{"formula": "Cu3AgPb2Te6", "sg": "P1", "case": "+1.5% [001] uniaxial strain", "xc": "HSE06", "computed electronic band gap [eV]": 0.00}
{"formula": "Ag4HgGe2O7", "sg": "Cc", "xc": "B1WC", "computed direct band gap [eV]": 1.123}
{"formula": "FeIr4In3", "sg": "P4/mmm", "case": "on the lattice of FeIr4Al3", "xc": "r2SCAN", "avg. NN distance r_NN [angstrom]": 2.581, "In-site bond length averaged over the 8 nearest neighbours [angstrom]": 2.606}
{"formula": "Hf2PtS2Se4", "sg": "Cm", "case": "uniaxial strain ∥ [001]: +2%, transverse dimensions constant", "xc": "GW (G₀W₀@PBEsol)", "computed electronic band gap [eV]": 1.51}
{"formula": "Ca6Cd2N", "sg": "Fm-3m", "xc": "r2SCAN", "mean atomic volume [Å³ per atom]": 28.6}
{"formula": "C9H5N", "sg": "P-1", "case": "+1.5% biaxial strain in the (001) plane", "xc": "r²SCAN+rVV10", "effective mass of electrons [m_0]": 2.00}
{"formula": "RbAgF3", "sg": "I4/mcm", "xc": "PBEsol", "E_form [eV atom⁻¹]": -1.88}
{"formula": "CuGeP2", "sg": "Ama2", "xc": "PBEsol", "mean atomic volume [Å³ per atom]": 18.5}
{"formula": "C10H24As2O4", "sg": "C2/m", "xc": "LDA", "remark": "doubtful", "effective mass of electrons [m_0]": 1.73}
{"formula": "Ti5Co4Ag", "sg": "P4/mmm", "xc": "SevenNet-0 (machine-learned potential)", "E_form [eV atom⁻¹]": -0.36}
{"formula": "ordered GaP0.875Sb0.125", "sg": "I-42m", "xc": "r2SCAN", "effective mass of electrons [m_0]": 0.35}
{"formula": "C4H10N2S4", "sg": "P2_1/c", "case": "shear strain of +3% between the [010] and [001] directions", "xc": "rVV10", "remark": "doubtful", "m_h* (harmonic average over directions) [m_0]": 1.319}
{"formula": "Al4Ti3O12", "sg": "R-3", "xc": "DD-RSH-CAM", "computed direct band gap [eV]": 5.718}
{"formula": "NpSi3", "sg": "P4/mmm", "case": "(001) biaxial strain, ε = +0.8%", "xc": "HSE06", "mean atomic volume [Å³ per atom]": 17.0}
{"formula": "MgLiCuSnSTe3", "sg": "P1", "xc": "evGW@r²SCAN", "onset of the high-absorption region (α ≥ 10/μm) [eV]": 2.144, "optical reflectivity at a wavelength of 589 nm [%]": 28.54, "optical constant n at 589 nm": 3.238, "extinction coefficient k at 589 nm": 0.404, "optical constant n at 193 nm": 2.418, "extinction coefficient k at 193 nm": 1.901}
{"formula": "AuPb", "sg": "P63/mmc", "xc": "PBEsol", "remark": "without LO-TO splitting", "ω_max(Γ) [cm⁻¹]": 146}